DFT results

1. MoCo₂Ir (#63): r²SCAN calculated energy gap including spin-orbit interaction 0.00 eV